ZrC (zirconium carbide) (space group Fm-3m), Ta_i diffusion
functional: r2SCAN meta-GGA
QB(Ta, TS) from Bader charge analysis: 1.27 e
m_Ta at the TS: 0 Bohr magnetons
saddle-point relaxation volume: 28.5 Å^3
minimum Ta-C distance at the transition state: 2.00 Å
minimum Ta-Zr distance at the transition state: 2.29 Å

HfB2 (space group P6/mmm), Ta migration by the vacancy mechanism, on Hf's site, paired with a vacancy of Hf
functional: r2SCAN meta-GGA
QB(Ta, TS) from Bader charge analysis: 1.35 e
m_Ta at the TS: 0 Bohr magnetons
saddle-point relaxation volume: 2.0 Å^3
minimum Ta-B distance at the transition state: 2.17 Å
minimum Ta-Hf distance at the transition state: 2.73 Å

tantalum interstitial in amorphous Cu50Zr50, seeded in the largest open-volume sites and relaxed, site-averaged
functional: r2SCAN meta-GGA
remark: a learned potential made the glass
Bader charge of Ta at the saddle point of the lowest-barrier hop: -0.46 e
atoms-in-molecules (AIM) volume of Ta at the saddle of the easiest diffusion jump: 22.8 Å^3
on-site magnetic moment of tantalum at the saddle point of the lowest-activation-energy hop: 0 Bohr magnetons
Ta nearest-neighbor distance in the transition state of the easiest hop: 2.51 Å

clean (110) surface of tantalum, surface Ta atom (bonded to 10 Ta, and to Ti of the adsorbate; level with the adsorbate-free surface's top heavy atom) beside the adsorbed product of the step Ti(NMe2)4 → Ti(NMe2)3* + NMe2*, adsorbed at a surface density of 0.81 × 10¹⁴ per cm²
functional: r²SCAN on r²SCAN+rVV10 geometries
remark: the product may have lower forms
Bader atomic charge q(Ta) in the electronic ground state: -0.30 e
Bader charge on Ta in the core-hole state, including the charge of the hole: -1.06 e

MoC (molybdenum monocarbide) (space group P-6m2), vacancy-mediated Ta diffusion, Mo-site substitutional–vacancy pair, vacancy also on the Mo site
functional: r2SCAN meta-GGA
QB(Ta, TS) from Bader charge analysis: 1.89 e
m_Ta at the TS: 0 Bohr magnetons
saddle-point relaxation volume: 2.5 Å^3
minimum Ta-C distance at the transition state: 2.19 Å
minimum Ta-Mo distance at the transition state: 2.83 Å

distorted cubic TaN(100) without adsorbates, surface Ta atom (bonded to 5 N, and to S of the adsorbate; 0.6 Å below the adsorbate-free surface's top heavy atom) beside intact adsorbed MeSH, adsorbed at a surface density of 0.65 × 10¹⁴ per cm²
functional: r²SCAN on r²SCAN+rVV10 geometries
remark: the thin slab distorts; the surface is metastable, as it has a lower form
Bader atomic charge q(Ta) in the electronic ground state: 1.84 e
Bader charge on Ta in the core-hole state, including the charge of the hole: 1.33 e

RuSi (space group Pm-3m), Ta migration by the vacancy mechanism, on Si's site, paired with a vacancy of Si
functional: r2SCAN meta-GGA
QB(Ta, TS) from Bader charge analysis: 1.44 e
m_Ta at the TS: 0 Bohr magnetons
saddle-point relaxation volume: 8.1 Å^3
minimum Ta-Ru distance at the transition state: 2.32 Å
minimum Ta-Si distance at the transition state: 2.90 Å

Ru (ruthenium) (space group P63/mmc), (0001) cleavage through a layer of substitutional Ta on Ru sites, Γ_Ta = 5.26 nm⁻² (1 per 3 primitive 2D cells), cell charge q = 0, cleavage between atomic planes spaced by 2.13 Å, pre-cleavage state with Ta in the host
functional: r2SCAN meta-GGA
Ta Bader charge: 1.35 e
closest Ta-Ru contact: 2.701 Å
dilation normal to the plane of the sheet: 0.14 Å

Ir (space group Fm-3m), cleavage through a sheet of Ta on Ir sites in the (111) plane, 3.91 Ta per nm² or 1 per 4 primitive cells of the plane, neutral cell, cut between atomic planes 2.22 Å apart, with Ta on the relaxed surface after cleaving
functional: r2SCAN meta-GGA
Ta Bader charge: 1.62 e
closest Ta-Ir contact: 2.717 Å
vertical position of Ta with respect to the outermost host atom (positive outward): 0.06 Å

Nb2N (diniobium nitride) (space group P-31m), vacancy-mediated Ta diffusion, Nb-site substitutional–vacancy pair, vacancy also on the Nb site
functional: r2SCAN meta-GGA
Bader charge on Ta in the most stable configuration: 0.96 e
magnetic moment of the tantalum atom in the minimum-energy configuration: 0 Bohr magnetons
ΔV_rel (ground state): -4.3 Å^3
minimum Ta-N distance in the ground state: 2.12 Å